1. bare (001) surface of the monoclinic polymorph of HfO$_{2}$, ordered monolayer of the carboxylic acid C5H10O2 (R-COOH → RCOO* + H*, R = butyl, H* on a surface anion), 2.53 × 10¹⁴ molecules/cm², 2 per cell: r²SCAN+rVV10 on rev-vdW-DF2 geometries (remark: this kind of calculation missed its lab check; such changes were mostly too negative; includes a rearrangement of the surface) work function change upon coating (vacuum level shift, no band bending) -1.72 eV
2. a single Ge adatom on bare θ-TaN(0001), ending in Ta: transition-state theory on r²SCAN+rVV10 with rev-vdW-DF2's prefactor (remark: this method missed its lab check on barriers; the program warned about an electronic state; the slab's magnetism may be an artefact) rate constant k$_{hop}$(25 °C) per path, easiest direction 3e+07 s⁻¹, rate constant k$_{hop}$(100 °C) per path, easiest direction 3e+08 s⁻¹, rate constant k$_{hop}$(250 °C) per path, easiest direction 4.2e+09 s⁻¹, rate constant k$_{hop}$(400 °C) per path, easiest direction 1.8e+10 s⁻¹
3. gaseous [AlF3]2, name: aluminium trifluoride dimer: CCSD(T)//ωB97X-D3(BJ) (remark: not checked against measurements) vertical first electron affinity 0.03 eV, adiabatic electron affinity (rearranged anion) 1.18 eV, anion VDE (rearranged anion structure) 4.03 eV
4. amorphous Ga-Zn oxide (Ga:Zn = 1:2), O atom (bonded to 1 Ga and 3 Zn; 3.26 Å from the defect) at an O vacancy holding one H (charge +1; as H on metal; the missing O was bonded to 2 Ga and 2 Zn; nearest metals Ga at 1.7 Å, Zn at 2.5 Å, Zn at 2.7 Å, Zn at 3.4 Å and Ga at 3.6 Å): LAK on r²SCAN geometries (remark: such values missed their lab check; a learned potential made the glass; includes a lasting rearrangement of the glass) electric quadrupole coupling constant C_Q of the O-17 nucleus 2.60 MHz
5. Ge(110) slab with H atoms on the remaining surface sites, band of the bend of SH bonded to Ge (one mode per cell) at the reacting site after the step H2S(g) → SH* + H* (at two bonded surface atoms (bare Ge and bare Ge)), supercell cross-section 1.4 nm²: rev-vdW-DF2 (remark: not checked against measurements; the product may have lower forms) out-of-plane IR intensity per cell 0.1 km/mol
6. clean (110) facet of W, reaction AlMe2(OiPr) → AlC4H10O* + CH3* (AlMe2(OiPr) = isopropoxodimethylaluminium), simulation cell cross-section 1.13 nm²: optB88-vdW//r²SCAN+rVV10 (remark: not checked against measurements) reaction energy before product desorption, relative to the separated reactants, with the surface annealed -2.83 eV
7. clean (0001) facet of Ru, reaction MoO2Cl2 → MoO2Cl* + Cl* at a full inhibitor layer of acetylacetone (enol) (bound by Hacac → C5H7O2* + ½ H2; 2.5 per nm²), at a gas pressure of 10 Pa, in a 1.57 nm² simulation cell: transition-state theory on optB88-vdW//r²SCAN+rVV10 (remark: not checked against measurements; from a constrained structure, not a true saddle; other bonds change too; the product can fall back, so it assumes a further step that takes 1 s; the top may be a constrained point on the way into the layer; with estimated vibrations) log10 of the net rate per site in s⁻¹ at 250 °C, ignoring competing reactions -5.8, log10 of the net rate per site in s⁻¹ at 400 °C, ignoring competing reactions -7.5, log10 of the net rate per site in s⁻¹ at 550 °C, ignoring competing reactions -8.6
8. H scission step SiH$_{3}$OC(CH$_{3}$)(CHC(CH$_{3}$)(O))* → SiH$_{2}$OC(CH$_{3}$)(CHC(CH$_{3}$)(O))* + H* on the (111) facet of Pt: harmonic transition-state theory on r²SCAN+rVV10//rev-vdW-DF2 (remark: the same calculation in rev-vdW-DF2 missed its lab check on barriers; a lower, chelated state may have been missed; it probably has a faster way to split; the saddle is mainly another motion than the bond's breaking) 200 °C forward rate constant, log10(k/s⁻¹) 12.6, 300 °C forward rate constant, log10(k/s⁻¹) 12.5, 400 °C forward rate constant, log10(k/s⁻¹) 12.5
9. CuAu-ordered GaAlAs$_{2}$, platinum substituting for aluminum, atomically ordered alloy: r²SCAN with HSE06 band edges (remark: such peaks were too low in GaN) photoluminescence peak energy for radiative recombination of a conduction-band electron with the defect in charge state 0 0.80 eV
10. OH-terminated amorphous SiO$_{2}$ (4.1 OH nm⁻²), reaction O-[C4H12NSi]* + Hf(MeCp)2Me(OMe) → O-Hf(MeCp)2(OMe)* + [C4H12NSi]Me (Hf(MeCp)2Me(OMe) = methoxo(methyl)bis(methylcyclopentadienyl)hafnium) at a full inhibitor layer of bis(dimethylamino)dimethylsilane (bound by SiMe2(NMe2)2 + H* → SiC4H12N* + C2H7N; 2.1 per nm²), less one molecule per cell,, simulation cell cross-section 1.45 nm²: HSE06-D3(BJ)//r²SCAN+rVV10 (remark: not checked against measurements; a higher saddle may lie on the way; from a constrained structure, not a true saddle; one patch of a glass that a learned potential made; the reference layer relaxed to a lower form; the slab has a lower form) E$_{TS}$ relative to the separated reactants 2.07 eV, barrier height measured from the adsorbed state 3.10 eV
11. gas-phase dissociative ionization e⁻ + MoO(OEt) → MoO + OEt⁺ (rearranged) + 2 e⁻: ωB97M-V//ωB97X-D3(BJ) (remark: not checked against measurements) thermochemical reaction threshold ΔE(0 K) 10.73 eV
12. WSi$_{2}$ in I4/mmm: r²SCAN + defect scattering theory (remark: not checked against measurements; this defect holds the excess only above a site fraction of about 2e-04 at 400 °C; only the initial slope, as a whole at.% may add far less; may not be converged with the cell's size; spin-orbit coupling would change it) ρ$_{0}$ per at.% excess W (dilute limit, W_Si antisites) 60.0 uOhm cm
13. transition state in the aqueous cleavage of the Si-C bond of Si(CH3)3-CH3 (a cluster model of a low-k organosilicate) by OH⁻, 3 further explicit waters, etchant at 1 mol/L, direct path with no adduct; at this point: Si-O forms, Si-C breaks and 2 H transfers: ωB97M-V/SMD//B3LYP-D4 bond order (Wiberg) of the Si–C linkage to the departing fragment 0.23, IAO net charge q(Si) of the central atom 1.49 e, IAO-derived partial atomic charge on the C being displaced -1.02 e, Si-O Wiberg bond order (forming bond) 0.56
14. OH-for-S substitution in a free-standing octahedral (1T) SnS$_{2}$ monolayer: r²SCAN+rVV10 favoured charge state q for E$_{F}$ in the middle of the gap 1 e
15. splitting of surface-bound SiBr into adsorbed bromine and silicon atoms on Mo(110): optB88-vdW//rev-vdW-DF2 (remark: not checked against measurements) reaction energy at infinite separation of the adsorbed species -1.01 eV
16. CaZn$_{5}$ in P6/mmm, J ⟂ [0001] within the (11$\bar{2}$0) surface plane, single crystal, Fuchs-Sondheimer-type diffuse surfaces with p = 0: r²SCAN + a Boltzmann size-effect model (remark: not checked against measurements; its bulk resistivity comes from a calculation that missed its lab check) resistivity at 295 K for a film thickness of 5 nm 30.4 uOhm cm, resistivity at 295 K for a film thickness of 10 nm 21.9 uOhm cm, resistivity at 295 K for a film thickness of 20 nm 17.7 uOhm cm
17. gas-phase conversion of SiHCl$_{3}$ to SiCl$_{3}$OCHO via protonolysis by HCOOH with release of H$_{2}$: transition-state theory with Eckart tunneling on ωB97M-V//ωB97X-D3(BJ) (remark: this method missed its lab check on rates) log₁₀ of the rate coefficient in cm³ molecule⁻¹ s⁻¹ at 100 °C in the high-pressure limit -28.3, log₁₀ of the rate coefficient in cm³ molecule⁻¹ s⁻¹ at 200 °C in the high-pressure limit -25.4, log₁₀ of the rate coefficient in cm³ molecule⁻¹ s⁻¹ at 300 °C in the high-pressure limit -23.5, log₁₀ of the rate coefficient in cm³ molecule⁻¹ s⁻¹ at 400 °C in the high-pressure limit -22.1
18. clean anatase TiO$_{2}$(101) surface, ordered monolayer of the sulfonic acid C12H26O3S (R-SO3H → RSO3* + H*, R = dodecyl, H* on a surface anion), 5.17 × 10¹⁴ molecules/cm², 2 per cell: r²SCAN+rVV10 on rev-vdW-DF2 geometries (remark: not checked against measurements) SAM formation energy per molecule vs the unfunctionalized surface and gas-phase precursor (negative if exothermic) -2.58 eV
19. Ni2Si in Pnma, free-standing 0.47 nm diameter [010] nanowire, 6 atoms per repeat, as Ni4Si2, 300 K, current along the wire: RPBE on rescaled r²SCAN geometries (remark: not checked against measurements) ballistic conductance at E − E$_{F}$ = -0.2 eV 3.87 G₀, ballistic conductance at E − E$_{F}$ = -0.1 eV 3.99 G₀, ballistic conductance at E − E$_{F}$ = +0.1 eV 4.00 G₀, ballistic conductance at E − E$_{F}$ = +0.2 eV 4.00 G₀
20. wurtzite GaN in P63mc, Mn on Ga's site next to a vacancy of Ga, net spin 2 μB at charge -1 and 3 μB at charge -2: DD-r²SCAN + one-dimensional multiphonon theory with HSE06 coupling (remark: the spin is unsure; may be a broken-symmetry spin state; from an extrapolated curve; other routes probably dominate; such values missed their lab check badly, and real capture can be far faster) electron capture cross section by direct multiphonon emission at room temperature for the defect in charge state -1 2.2e-22 cm²
21. ZnO (space group P63mc) doped with 2.6×10²¹ cm⁻³ Sc (6.25% of the Zn sublattice), periodically doped with neutral impurities, r2SCAN cell parameters from before doping, excluding SOC: TASK on r²SCAN geometries (remark: the same calculation in HSE06 missed its lab check) calculated bandgap shift upon doping, measured between the host-like band edges -0.047 eV
22. H/O/TiN(111) with a full O layer on the next-layer N sites and an H:O ratio of 1:3, H sitting on O, reaction O-H* + Hf(NO3)4 → O-Hf(NO3)3* + HNO3, simulation cell cross-section 0.93 nm²: r²SCAN+rVV10 (remark: not checked against measurements; the gaseous product is hardly bound there) E(adsorbed products) − E(separated reactants) -0.76 eV
23. the aqueous cleavage of the Si-O bond of SiF2-O in the ring SiF2O(SiH2O)4 (a cluster model of SiO2) by HF, 3 further explicit waters, etchant at 1 mol/L, an alternative to the lowest path found, associative path: ωB97M-V/C-PCM//B3LYP-D4 (remark: this method missed its lab check) free energy of activation ΔG$_{act}$ (25 °C, max. rise from reactants or any prior minimum) 51.7 kJ mol⁻¹
24. amorphous MoO3 with 4.1 OH per nm² (a model of molybdenum's native oxide), HfCl4 adsorbed on a full inhibitor layer of (dimethylamino)trimethylsilane (bound by SiMe3(NMe2) + H* → SiC3H9* + C2H7N; 2.7 per nm²), less one molecule per cell,, 1.46 nm² cell, gas at 10 Pa: transition-state theory on HSE06-D3(BJ)//r²SCAN+rVV10 (remark: not checked against measurements; one patch of a glass that a learned potential made; with estimated vibrations) lg θ$_{eq}$ for molecular adsorption at 250 °C, with no reactions considered -2.9